Computed values

When NiAs-type IrSb (r2SCAN-relaxed structure) is calculated with PBEsol + Boltzmann transport with a constant relaxation time (remark: the same calculation in r2SCAN missed its lab check on Hall coefficients for a constant mean free path; the lattice has imaginary phonons at 295 K in one or more functionals; a component's sign depends on the scattering that is assumed), the ordinary weak-field Hall coefficient at 295 K (negative if electron-like) (field along a) is 0.328 ×10⁻¹⁰ m³/C, the ordinary weak-field Hall coefficient at 295 K (negative if electron-like) (field along c) is 1.89 ×10⁻¹⁰ m³/C and the ordinary weak-field Hall coefficient at 295 K (negative if electron-like) (averaged over directions) is 0.847 ×10⁻¹⁰ m³/C.
We ran r2SCAN + Boltzmann transport with a constant relaxation time on rock-salt LuS (r2SCAN-relaxed structure) (remark: this method missed its lab check on Hall coefficients for a constant mean free path) and found that its ordinary weak-field Hall coefficient at 295 K (negative if electron-like) is -1.96 ×10⁻¹⁰ m³/C.
When 1T-PdTe$_2$ is calculated with PBEsol + Boltzmann transport with electron-phonon scattering (remark: the same calculation in r2SCAN missed its lab check on Hall coefficients for a constant mean free path; without dispersion, so weakly bound layers or chains may lie too far apart), the ordinary weak-field Hall coefficient at 295 K (negative if electron-like) (field along a) is -2.25 ×10⁻¹⁰ m³/C, the ordinary weak-field Hall coefficient at 295 K (negative if electron-like) (field along c) is -2.07 ×10⁻¹⁰ m³/C, the ordinary weak-field Hall coefficient at 295 K (negative if electron-like) (averaged over directions) is -2.19 ×10⁻¹⁰ m³/C and the phonon-limited Hall mobility at 295 K (from the means over directions) is 13 cm²/(V s).
We ran r2SCAN+SOC + Boltzmann transport with a constant relaxation time on orthorhombic NbIr in No. 51 (r²SCAN geometry, b < c < a setting) (remark: the same calculation in r2SCAN missed its lab check on Hall coefficients for a constant mean free path) and found that its ordinary weak-field Hall coefficient at 295 K (negative if electron-like) (field along a) is 1.21 ×10⁻¹⁰ m³/C, its ordinary weak-field Hall coefficient at 295 K (negative if electron-like) (field along b) is 1.50 ×10⁻¹⁰ m³/C, its ordinary weak-field Hall coefficient at 295 K (negative if electron-like) (field along c) is 1.10 ×10⁻¹⁰ m³/C and its ordinary weak-field Hall coefficient at 295 K (negative if electron-like) (averaged over directions) is 1.27 ×10⁻¹⁰ m³/C.
When hexagonal Y$_5$Si$_3$C in No. 193 (r2SCAN-relaxed structure) is calculated with HSE06 + Boltzmann transport with a constant relaxation time (remark: the same calculation in r2SCAN missed its lab check on Hall coefficients for a constant mean free path; so anisotropic that a polycrystal's value can lie far from the mean), the ordinary weak-field Hall coefficient at 295 K (negative if electron-like) (field along a) is 8.79 ×10⁻¹⁰ m³/C, the ordinary weak-field Hall coefficient at 295 K (negative if electron-like) (field along c) is -39.2 ×10⁻¹⁰ m³/C and the ordinary weak-field Hall coefficient at 295 K (negative if electron-like) (averaged over directions) is -7.22 ×10⁻¹⁰ m³/C.
We ran LAK + Boltzmann transport with a constant mean free path on jacutingaite (HgPt$_2$Se$_3$) (r2SCAN-relaxed structure) (remark: the same calculation in r2SCAN missed its lab check) and found that its ordinary weak-field Hall coefficient at 295 K (negative if electron-like) (field along a) is -21.1 ×10⁻¹⁰ m³/C, its ordinary weak-field Hall coefficient at 295 K (negative if electron-like) (field along c) is -57.8 ×10⁻¹⁰ m³/C and its ordinary weak-field Hall coefficient at 295 K (negative if electron-like) (averaged over directions) is -33.3 ×10⁻¹⁰ m³/C.
We ran r2SCAN + Boltzmann transport with a constant mean free path on hexagonal CaAgBi in No. 194 (r2SCAN-relaxed structure) (remark: this method missed its lab check; without dispersion, so weakly bound layers or chains may lie too far apart; its Fermi surface is small, so slight doping could change this greatly; the mean Hall coefficient's sign depends on the scattering that is assumed; so anisotropic that a polycrystal's value can lie far from the mean) and found that its ordinary weak-field Hall coefficient at 295 K (negative if electron-like) (field along a) is -339 ×10⁻¹⁰ m³/C, its ordinary weak-field Hall coefficient at 295 K (negative if electron-like) (field along c) is -211 ×10⁻¹⁰ m³/C and its ordinary weak-field Hall coefficient at 295 K (negative if electron-like) (averaged over directions) is -297 ×10⁻¹⁰ m³/C.
We ran r2SCAN + Boltzmann transport with a constant mean free path on CsTe2O6 in Fd-3m (r2SCAN structure) (remark: this method missed its lab check; its Fermi surface is small, so slight doping could change this greatly; the mean Hall coefficient's sign depends on the scattering that is assumed; the bands' parts of the mean Hall coefficient nearly cancel, so unequal scattering could change even its sign) and found that its ordinary weak-field Hall coefficient at 295 K (negative if electron-like) is 46.7 ×10⁻¹⁰ m³/C.
When hexagonal CaGaSn in No. 194 (r2SCAN-relaxed structure) is calculated with HSE06 + Boltzmann transport with a constant mean free path (remark: the same calculation in r2SCAN missed its lab check; a component's sign depends on the scattering that is assumed), the ordinary weak-field Hall coefficient at 295 K (negative if electron-like) (field along a) is -41.5 ×10⁻¹⁰ m³/C, the ordinary weak-field Hall coefficient at 295 K (negative if electron-like) (field along c) is -35.5 ×10⁻¹⁰ m³/C and the ordinary weak-field Hall coefficient at 295 K (negative if electron-like) (averaged over directions) is -39.5 ×10⁻¹⁰ m³/C.
When γ-ZrH (r2SCAN-relaxed structure) is calculated with r2SCAN + Boltzmann transport with a constant relaxation time (remark: this method missed its lab check on Hall coefficients for a constant mean free path; the mean Hall coefficient's sign depends on the scattering that is assumed; so anisotropic that a polycrystal's value can lie far from the mean), the ordinary weak-field Hall coefficient at 295 K (negative if electron-like) (field along a) is -1.05 ×10⁻¹⁰ m³/C, the ordinary weak-field Hall coefficient at 295 K (negative if electron-like) (field along c) is 0.403 ×10⁻¹⁰ m³/C and the ordinary weak-field Hall coefficient at 295 K (negative if electron-like) (averaged over directions) is -0.565 ×10⁻¹⁰ m³/C.
We ran LAK + Boltzmann transport with a constant relaxation time on monoclinic Cu$_5$Sn$_2$S$_7$ in No. 5 (r²SCAN geometry, b < c < a setting) (remark: the same calculation in r2SCAN missed its lab check on Hall coefficients for a constant mean free path) and found that its ordinary weak-field Hall coefficient at 295 K (negative if electron-like) (averaged over directions) is 13.7 ×10⁻¹⁰ m³/C.
We ran r2SCAN+SOC + Boltzmann transport with a constant mean free path on orthorhombic SrZnSb$_2$ in No. 62 (r²SCAN geometry, b < c < a setting) (remark: the same calculation in r2SCAN missed its lab check; without dispersion, so weakly bound layers or chains may lie too far apart; its Fermi surface is small, so slight doping could change this greatly) and found that its ordinary weak-field Hall coefficient at 295 K (negative if electron-like) (field along a) is 209 ×10⁻¹⁰ m³/C, its ordinary weak-field Hall coefficient at 295 K (negative if electron-like) (field along b) is 350 ×10⁻¹⁰ m³/C, its ordinary weak-field Hall coefficient at 295 K (negative if electron-like) (field along c) is 167 ×10⁻¹⁰ m³/C and its ordinary weak-field Hall coefficient at 295 K (negative if electron-like) (averaged over directions) is 242 ×10⁻¹⁰ m³/C.
We ran HSE06 + Boltzmann transport with a constant mean free path on B2 ScPd (r2SCAN-relaxed structure) (remark: the same calculation in r2SCAN missed its lab check) and found that its ordinary weak-field Hall coefficient at 295 K (negative if electron-like) is -0.403 ×10⁻¹⁰ m³/C.
When Heusler LiPd2Ge in Fm-3m (r2SCAN structure) is calculated with LAK + Boltzmann transport with a constant mean free path (remark: the same calculation in r2SCAN missed its lab check; the lattice has imaginary phonons at 295 K in one or more functionals), the ordinary weak-field Hall coefficient at 295 K (negative if electron-like) is 0.035 ×10⁻¹⁰ m³/C.
We ran r2SCAN + Boltzmann transport with electron-phonon scattering on B2 YRh (remark: this method missed its lab check on Hall coefficients for a constant mean free path; may not be converged) and found that its ordinary weak-field Hall coefficient at 295 K (negative if electron-like) is 0.926 ×10⁻¹⁰ m³/C and its phonon-limited Hall mobility at 295 K is 17 cm²/(V s).
When B20 CoSi is calculated with r2SCAN + Boltzmann transport with electron-phonon scattering (remark: this method missed its lab check on Hall coefficients for a constant mean free path), the ordinary weak-field Hall coefficient at 295 K (negative if electron-like) is -159 ×10⁻¹⁰ m³/C and the phonon-limited Hall mobility at 295 K is 220 cm²/(V s).